First-principles data

AuCaIn2 (space group Cmcm) (r2SCAN structure, axes a < c < b) was studied in hybrid DFT (HSE06), where its specific Sharvin conductance, (111) plane equals 0.395 ×10¹⁵ S/m².

fcc La (r2SCAN structure) was studied in DFT (r2SCAN) (remark: the structure isn't fully relaxed; the lattice has imaginary phonons at 295 K in one or more functionals), where its specific Sharvin conductance, (001) plane equals 0.925 ×10¹⁵ S/m², its specific Sharvin conductance, (110) plane equals 0.910 ×10¹⁵ S/m² and its specific Sharvin conductance, (111) plane equals 0.928 ×10¹⁵ S/m².